Compound, Case, Theory, Remark, Result
amorphous gallium-zinc oxide (1:5 Ga:Zn), "Zn atom (bonded to 4 O at 1.89 to 2.01 Å), sample 3, generated by quenching, no defect introduced", HSE06 on r2SCAN geometries, such values missed their lab check; a learned potential made the glass, C_Q(⁶⁷Zn) -21.0 MHz
amorphous indium-zinc oxide (1:2 In:Zn), "Zn atom (bonded to 4 O at 1.92 to 2.09 Å), sample 6, generated by quenching, no defect introduced", r2SCAN, such values missed their lab check; a learned potential made the glass, C_Q(⁶⁷Zn) -24.0 MHz; asymmetry parameter of the nuclear quadrupole interaction 0.79
amorphous In-Zn oxide (In:Zn = 1:5), "Zn atom (bonded to 4 O; 3.52 Å from the defect) at an O vacancy with one H 2.7 Å away (charge -1; as H on metal; the missing O was bonded to 4 Zn; the metals nearest to the vacant site are Zn at 1.6 Å, Zn at 1.7 Å, Zn at 1.7 Å, Zn at 2.8 Å and Zn at 3.1 Å)", r2SCAN, "such values missed their lab check; a learned potential made the glass; metals trap two of the electrons, and in HSE06 such forms are almost never as stable as charge +1", C_Q(⁶⁷Zn) 16.9 MHz; asymmetry parameter of the nuclear quadrupole interaction 0.46
amorphous oxide with a metal composition of In:Ga:Zn = 2:1:3, "Zn atom (bonded to 5 O; 3.33 Å from the defect) at an O vacancy (charge 0; the missing O was bonded to 1 In, 1 Ga and 2 Zn; nearest metals Zn at 1.6 Å, Zn at 1.6 Å, In at 2.0 Å, Ga at 2.3 Å and Zn at 3.3 Å)", HSE06 on r2SCAN geometries, such values missed their lab check; a learned potential made the glass, C_Q(⁶⁷Zn) 15.8 MHz
amorphous oxide with a metal composition of In:Ga:Zn = 1:4:1, "Zn atom (bonded to 4 O at 1.89 to 2.22 Å), sample 5, generated by quenching, no defect introduced", HSE06 on r2SCAN geometries, such values missed their lab check; a learned potential made the glass, C_Q(⁶⁷Zn) 42.4 MHz
amorphous indium-zinc oxide (2:1 In:Zn), "Zn atom (bonded to 4 O at 1.93 to 2.08 Å), sample 5, generated by quenching, no defect introduced", r2SCAN, such values missed their lab check; a learned potential made the glass, C_Q(⁶⁷Zn) 20.3 MHz; asymmetry parameter of the nuclear quadrupole interaction 0.85
amorphous oxide with a metal composition of In:Ga:Zn = 5:1:3, "Zn atom (neighbours O at 1.87, 1.94, 2.05 and 2.14 Å; nearest metal Zn at 2.78 Å; 2.74 Å from the defect) at an O vacancy (charge +2; the missing O was bonded to 2 In and 2 Zn; nearest metals In at 2.3 Å, In at 2.5 Å, Zn at 2.5 Å, Zn at 2.7 Å and Zn at 2.8 Å)", HSE06 on r2SCAN geometries, "such values missed their lab check; a learned potential made the glass; includes a lasting rearrangement of the glass; the sign means little, as η is near 1", C_Q(⁶⁷Zn) -33.3 MHz; asymmetry parameter of the nuclear quadrupole interaction 0.87
amorphous indium-zinc oxide (1:3 In:Zn), "Zn atom (bonded to 4 O; 2.77 Å from the defect) at interstitial H (charge -1; as H on metal; nearest metals Zn at 1.6 Å, Zn at 1.7 Å, Zn at 2.8 Å, Zn at 3.1 Å and Zn at 3.2 Å)", HSE06 on r2SCAN geometries, such values missed their lab check; a learned potential made the glass; usually not the lowest form at this charge; includes a lasting rearrangement of the glass, C_Q(⁶⁷Zn) 30.8 MHz